First-principles data

| Crystal | Space group | Theory | Result |
|---|---|---|---|
| cubic PbHfO3 | Pm-3m, no. 221 | DFT-PBE | electron effective mass 0.28 m0 |
| ordered AgCl0.25I0.75 | P3m1, no. 156 | PBE+D3(BJ) | lattice parameter a 4.401 Å; c 13.99 Å; density ρ 5.997 g/cm³; average nearest-neighbor distance 2.782 Å; shortest I–X distance (X in the first shell) 2.817 Å; maximum first-shell bond length around iodine 2.933 Å |
| copper gallium chloride CuGaCl4 | P2/m, no. 10 | DFT-r2SCAN | computed bandgap energy 0.91 eV |
| PtSi2C2Sn | Imm2 | optB88-vdW | atomic volume 14.4 A^3/atom |